Computed values

Q: What does hybrid DFT (HSE06) give for LiPtGa [P6$_3$/mmc, hexagonal] (on the lattice of ZrPtGa)?
A: The D(E) averaged from about 0.2 eV below to about 0.2 eV above E$_F$ is 0.301 states/eV per atom.